First-principles data

| Crystal | Case | Method | Remark | Thermochemical threshold at 0 K [eV] |
|---|---|---|---|---|
| the gas-phase ion-pair formation e⁻ + Co(NH2)(iPr-amd) → Co(iPr-amd)⁺ + NH2⁻ + e⁻ | iPr-amd: N,N'-diisopropylacetamidinato | r2SCAN-D4//ωB97X-D3(BJ) | not checked against measurements | 8.81 |
| the gas-phase ion-pair formation e⁻ + SbMe2(NEt2) → SbMe2⁻ + NEt2⁺ (rearranged) + e⁻ | - | ωB97M-V//ωB97X-D3(BJ) | not checked against measurements | 6.43 |
| gas-phase dissociative ionization e⁻ + MnCp(CO)(CNMe) → MnCp(CNMe)⁺ + CO + 2 e⁻ | CNMe: methyl isocyanide | ωB97M-V//ωB97X-D3(BJ) | not checked against measurements; a ground state's spin is unsure | 5.84 |
| gas-phase dissociative ionization e⁻ + YCl3(SMe2) → YCl3⁺ + Me2S + 2 e⁻ | - | CCSD(T)//ωB97X-D3(BJ) | not checked against measurements | 12.01 |
| gas-phase dissociative ionization e⁻ + YCl2(NEt2) → YCl2⁺ + NEt2 + 2 e⁻ | - | B2GP-PLYP-D3(BJ)//ωB97X-D3(BJ) | not checked against measurements | 10.48 |
| gas-phase ion-pair formation e⁻ + As(NH2)(NHtBu)2 → As(NHtBu)2⁺ + NH2⁻ + e⁻ | - | PBE0-D3(BJ)//ωB97X-D3(BJ) | not checked against measurements | 7.86 |
| gas-phase dissociative ionization e⁻ + MgCp(vinyl) → MgCp⁺ + C2H3 + 2 e⁻ | - | CCSD(T)//ωB97X-D3(BJ) | not checked against measurements | 9.70 |
| gas-phase dissociative electron attachment e⁻ + PMe2(tBu) → PMe2⁻ + tBu | - | r2SCAN-D4//ωB97X-D3(BJ) | not checked against measurements | 1.95 |
| gas-phase ion-pair formation e⁻ + Ge(vinyl)3 → Ge(vinyl)2⁺ + C2H3⁻ + e⁻ | - | CCSD(T)//ωB97X-D3(BJ) | not checked against measurements | 9.62 |
| gas-phase dissociative electron attachment e⁻ + Mg(OH)(hfac) → Mg(hfac) + OH⁻ | hfac: hexafluoroacetylacetonato | PBE0-D3(BJ)//ωB97X-D3(BJ) | not checked against measurements | 3.00 |
| gas-phase dissociative electron attachment e⁻ + SnEt2Cl2 → SnEtCl2 + C2H5⁻ | - | CCSD(T)//ωB97X-D3(BJ) | not checked against measurements | 3.01 |
| gas-phase ion-pair formation e⁻ + PdCp(OH) → PdCp⁺ + OH⁻ + e⁻ | - | CCSD(T)//ωB97X-D3(BJ) | not checked against measurements; a ground state's spin is unsure | 7.94 |